Computed values

NbCoBa4O8 (Cmmm, no. 65), (1 1 1) facet, O-terminated, with 2 Ba beneath, from the bulk band edges / r2SCAN+U / VBM depth below vacuum: 3.67 eV
GaAgSeS (I212121, no. 24), (1 0 1) facet, Ag-terminated, with S beneath, from the bulk band edges / HSE06 / VBM depth below vacuum: 6.08 eV
chalcopyrite AlGaAs2, (1 0 1) facet, terminated by a half layer of As, with Ga, As and Al beneath, from the bulk band edges / r2SCAN / VBM depth below vacuum: 5.18 eV
Cs4Re6C4N4S9 (P-1, no. 2), (1 0 0) facet, terminated by 2 N, with 2 Cs beneath, from the bulk band edges / r2SCAN+rVV10 / VBM depth below vacuum: 4.49 eV